Calculated properties

the gas-phase addition of CH₃OH onto W((CH₃)₃CN)2(N(CH₃)₂)2, yielding the adduct W((CH₃)₃CNH)((CH₃)₃CN)(N(CH₃)₂)2(CH₃O) was studied in r²SCAN-D4//ωB97X-D3(BJ) (remark: not checked against measurements), where its enthalpy of reaction at 298 K equals -64.3 kJ mol⁻¹.
the [Pt(C₅H₇O₂)(OH)(H₂O)] species in an aqueous medium (square planar, singlet, ligand bound by 2 carbonyl O; ligand, in any protonation state: acetylacetonate) was studied in ωB97M-V/SMD//B3LYP-D4 with 12 explicit outer waters, where its net IAO charge on the outer-sphere waters equals -0.12 e.
A P atom (bonded to 3 O and C) of intact adsorbed BuPO3H2 on SiO₂ (amorphous, 4.1 surface F per nm²) (θ = 0.69 nm⁻²) was studied in r²SCAN ΔSCF on r²SCAN+rVV10 geometries (remark: not checked against measurements; one small patch, and a learned potential made the glass; the surface is metastable, as it has a lower form), where its core-level P 2p3/2 binding-energy shift (relative to P bonded to 3 O and C in gaseous BuPO3H2) equals 1.67 eV, its initial-state part of the P 2p3/2 shift (relative to P bonded to 3 O and C in gaseous BuPO3H2) equals 2.59 eV and its final-state (screening) part of the P 2p3/2 shift (relative to P bonded to 3 O and C in gaseous BuPO3H2) equals -0.92 eV.
One impact of a neutral 50 eV Ar atom on bare TiN(100) slab (incident at 75° from the normal, on a line that passes 1.24 Å from N at the top and 1.97 Å from Ti 0.2 Å below the top, slab at 0 K, depths below the host's highest atom, negative above it) was studied in r²SCAN molecular dynamics (remark: one trajectory, not a mean), where its projectile dNN (t = 0.8 fs) equals 4.33 Å, its projectile dNN (t = 5 fs) equals 4.19 Å, its projectile dNN (t = 9.2 fs) equals 4.08 Å, its projectile dNN (t = 13.4 fs) equals 3.92 Å, its projectile dNN (t = 17.6 fs) equals 3.69 Å and its projectile dNN (t = 21.8 fs) equals 3.48 Å.
Within hybrid DFT (HSE06), free-standing 2H-MoSe₂ monolayer with an adsorbed Zr atom (remark: the same atoms are lower as another defect; such sites, shapes and spins missed their lab check) is found to have a total spin magnetisation (q = +2) of 2 μ_B, a d_min(Zr–Se) in charge state +2 of 2.61 Å, a perpendicular height of the Zr atom above the sheet's outermost atomic plane for q = +2 of 1.72 Å, a Bader (QTAIM) charge of the Zr atom, q = +2 of 1.40 e, a total spin magnetisation (q = +1) of 3 μ_B and a d_min(Zr–Se) in charge state +1 of 2.60 Å.
Within PBEsol on r²SCAN+rVV10 geometries, a polar tetragonal (P4mm) PbTiO₃(001) slab between the (001) faces of two short-circuited iron electrodes (abrupt interfaces, bcc Fe metal strained to match a single-domain, TiO₂-terminated film of 17 cation planes) (remark: the same calculation in HSE06 missed its lab check; carriers spilled into the film in r2SCAN+rVV10, so barriers and fields reflect a pinned band edge, not the interface; electrons in the film probably pin an interface's barrier) is found to have an electron injection barrier at the electrode from which the polarization points away of 0.18 eV, a Φn (P pointing toward the interface) of -0.30 eV, a hole barrier Φh at the interface with negative bound polarization charge of 1.48 eV and a hole barrier Φh at the interface with positive bound polarization charge of 1.96 eV.
An ordered monolayer of the carboxylic acid C5H10O2 (R-COOH → RCOO* + ½ H2, R = butyl) on bare Rh(111) substrate (Γ = 4.6 molecules nm⁻², 2/cell) was studied in rev-vdW-DF2 (remark: this kind of calculation missed its lab check; such tilts were far too large), where its average angle between the molecular tails and the surface normal equals 48.5 °.
A Si atom (bonded to 3 O at 1.66 to 1.74 Å and 1 Ti at 2.78 Å; 1.2 Å from the defect's centre; 2.6 Å into the amorphous SiO2 from the electrode's outer plane) at an O vacancy (1.9 Å into the amorphous SiO2 from the electrode's outer plane) in a stack of a-SiO₂ between two TiN(001) contacts (1.7 extra O/nm²) was studied in PBEsol ΔSCF on r²SCAN geometries (remark: atoms' shifts narrowly missed their lab check; one small model of the interface; the shift's zero is unsure by a few tenths of an eV; the frozen core made Si's shifts 12% too large in test molecules), where its shift in the silicon 2p core-electron binding energy from its mean between 3 and 5.5 Å from the metal in defect-free amorphous SiO₂ equals -1.97 eV, its initial-state contribution to the Si 2p core-level shift relative to the average line 3 to 5.5 Å from the metal in defect-free amorphous SiO₂ equals -0.98 eV and its core-hole screening contribution to the Si 2p binding energy shift, referenced to the average over sites 3–5.5 Å from the metal in defect-free a-SiO₂ equals -0.99 eV.
BH₂ on the (321) surface of molybdenum precovered with 7.2 bromine atoms per nm² (supercell area of 1.11 nm²) was studied in optB88-vdW//rev-vdW-DF2 (remark: the same calculation in rev-vdW-DF2 missed its lab check on clean surfaces), where its formation energy relative to BH₃(g) and H₂(g) equals -1.94 eV and its E_ads − E_ads(clean surface), positive if weaker equals 0.60 eV.
An O atom (bonded to 3 Ga at 1.85 to 2.02 Å) in amorphous gallium-zinc oxide (5:1 Ga:Zn) (sample 7, generated by quenching, no defect introduced) was studied in LAK on r²SCAN geometries (remark: such values missed their lab check; a learned potential made the glass), where its C_Q (e²qQ/h) of ¹⁷O equals 6.25 MHz.
gaseous GeFCl2 (name: dichlorofluorogermyl radical) was studied in binary-encounter-Bethe (BEB) theory on G0W0 levels//ωB97X-D3(BJ) (remark: not checked against measurements), where its total electron-impact ionization cross section Q_ion(12 eV) equals 0.114 Å², its total electron-impact ionization cross section Q_ion(15 eV) equals 1.12 Å², its total electron-impact ionization cross section Q_ion(20 eV) equals 3.54 Å², its total electron-impact ionization cross section Q_ion(30 eV) equals 7.00 Å², its total electron-impact ionization cross section Q_ion(50 eV) equals 9.89 Å² and its total electron-impact ionization cross section Q_ion(70 eV) equals 10.5 Å².
Within r²SCAN+rVV10, the reaction H* + H* → H2(g) (recombinative desorption) at two bonded surface atoms (Ga-H and N-H) on otherwise clean GaN(10-10), strained by +1.5% in its plane (1.35 nm² cell) (remark: not checked against measurements) is found to have an E_rxn to fully separated products of 1.90 eV, a surface reaction energy excluding product desorption of 1.75 eV and a desorption energy of the gaseous product of 0.15 eV.
the O interstitial near the amorphous HfO₂/monolayer MoS₂ interface (0.0 Å into the monolayer MoS2 from interface 2, bonded to 1 Hf + 1 S at charge 0, bonded to 1 Hf + 1 S at charge -2) was studied in HSE06+D3(BJ) (remark: one site in one model; shallow levels aren't counted; includes a wider rearrangement of the stack), where its ground-state charge for an electron chemical potential at the VBM of monolayer MoS₂ equals 0.00 e and its equilibrium charge state (EF at the 1L-MoS₂ CBM) equals -2 e.
Within DD-PBE0 on HSE06 geometries, the V_{Ge}–N_{Ge} pair in diamond-cubic Ge in Fd3̄m, #227 (at the measured lattice, charge 0, spin 1/2, about Cs symmetry, nucleus: Ge with 4 Ge at 2.44 to 2.47 Å, 4.17 Å from the atom with the most spin, mean of 2 alike) (remark: probably depends on the cell's size; sensitive to the k-mesh) is found to have a Voronoi spin population of the atom of 0.035 electrons.
Dissolved Mg in TiSi in Pnma (rich limits set by the pure elements or spontaneous vacancies, ignoring other compounds) was studied in DFT (r2SCAN) (remark: this method missed its lab check; this route is in doubt), where its equilibrium activation energy Q for diffusion via Si vacancies in the Ti-rich limit, measured from its lowest-energy site equals 4.11 eV and its equilibrium activation energy Q for diffusion via Si vacancies in the Si-rich limit, measured from its lowest-energy site equals 7.60 eV.
a ferroelectric o-phase (Pca21) ZrO₂ (001) layer between two grounded Ti-terminated TiN (111) contacts (8 cation planes thick, rock-salt TiN strained to fit the film, abrupt single-domain model, polarization counted from cubic fluorite, with 1/2 O removed and 1/2 F added for each outermost cation at its top interface, polarized toward the top interface) was studied in LDA on r²SCAN+rVV10 geometries (remark: not checked against measurements; includes any change in the interface's reconstruction), where its energy change from the stoichiometric interface (relative to O2 and F2 at 0 K, uncorrected) equals 0.73 eV per O replaced.